Q: What does HSE06 ΔSCF on r2SCAN+rVV10 geometries give for a surface O atom (bonded to Hf, and to Sn of the adsorbate; accepting an H bond from O; level with the adsorbate-free surface's top heavy atom) beside the adsorbed product of the step O-Sn(NMe2)3* + H2O → O-Sn(NMe2)2(OH)* + HNMe2 (earlier: Sn(NMe2)4 binds at O-H and loses NMe2 as HNMe2) on hydroxyl-covered monoclinic HfO2(-111) with OH densities of 2.3 nm⁻² (terminal) and 2.3 nm⁻² (bridging) (surface coverage 0.76 nm⁻²) (remark: its lab check passed, but had no case like this; the product may have lower forms)?
A: The O 1s BE (vs. E_vac of the adsorbate-free surface, one-point calibration to experiment) is 534.91 eV and the O 1s CLS relative to the substrate component is -0.28 eV.

Q: What does r2SCAN ΔSCF on r2SCAN+rVV10 geometries give for an O atom (in C5H5FeO3; bonded to O and C; one of 2 alike) of the adsorbed product of the step O-Fe(C5H5)* + O3 → O-Fe(C5H5O3)* (earlier: FeCp2 binds at O-H and loses Cp as CpH) on (101) face of alpha-cristobalite SiO2 carrying 4.9 hydroxyls per square nanometre as single silanols (surface coverage 0.61 nm⁻²) (remark: its lab check passed, but had no case like this; the product may have lower forms; less sure, as electrons probably drifted into a level that the hole pulls down)?
A: The O 1s BE (vs. E_vac of the adsorbate-free surface, one-point calibration to experiment) is 539.05 eV, the O 1s CLS relative to the substrate component is 1.07 eV and the relaxation contribution to the O 1s chemical shift with respect to the substrate peak is -0.53 eV.

Q: What does PBEsol ΔSCF on r2SCAN+rVV10 geometries give for a surface O atom (bonded to 2 Al, and to Si of the adsorbate; level with the adsorbate-free surface's top heavy atom; one of 2 alike) beside the adsorbed product of the step O-H* + O-SiCl3* → (O)2SiCl2* + HCl (earlier: SiCl4 binds at O-H and loses Cl as HCl) on hydroxylated α-Al2O3(0001) surface with 15.3 bridging OH groups per nm² (surface coverage 0.73 nm⁻²) (remark: its lab check passed, but had no case like this; the product may have lower forms)?
A: The O 1s BE (vs. E_vac of the adsorbate-free surface, one-point calibration to experiment) is 535.01 eV and the O 1s CLS relative to the substrate component is 0.67 eV.

Q: What does HSE06 ΔSCF on r2SCAN+rVV10 geometries give for an O atom (bonded to C and Ti, and to Si of the surface; one of 2 alike) of intact adsorbed Ti(OiPr)4 on adsorbate-free β-Si3N4(0001) (surface coverage 0.67 nm⁻²) (remark: its lab check passed, but had no case like this; the surface is metastable, as it has a lower form)?
A: The O 1s BE (vs. E_vac of the adsorbate-free surface, one-point calibration to experiment) is 538.38 eV.

Q: What does r2SCAN ΔSCF on r2SCAN+rVV10 geometries give for a surface O atom (bonded to 2 Zr, and to Si of the adsorbate; level with the adsorbate-free surface's top heavy atom) beside intact adsorbed SiH4 on clean monoclinic ZrO2(-111) slab (surface coverage 0.75 nm⁻²) (remark: its lab check passed, but had no case like this; at best metastable, as a reacted form is lower)?
A: The O 1s BE (vs. E_vac of the adsorbate-free surface, one-point calibration to experiment) is 535.10 eV, the O 1s CLS relative to the substrate component is -0.05 eV, the initial-state component of the O 1s binding energy shift with respect to the substrate line is -0.52 eV and the relaxation contribution to the O 1s chemical shift with respect to the substrate peak is 0.47 eV.

Task: estimate the PBEsol ΔSCF on r2SCAN+rVV10 geometries result for an O atom (in CHO2; bonded to C, and to Zn of the surface; one of 2 alike) of the adsorbed product of the step OH* + HCOOH → O2CH* + H2O on hydroxylated wurtzite ZnO(0001) surface with 5.6 OH per nm² in bridge sites (surface coverage 0.92 nm⁻²) (remark: the slab has an unscreened polarization field; the slab's own field lowers the top's lines by roughly 0.2 eV against the substrate's; the product may have lower forms).
Answer: O 1s BE (vs. E_vac of the adsorbate-free surface, one-point calibration to experiment) 535.63 eV and O 1s CLS relative to the substrate component 2.11 eV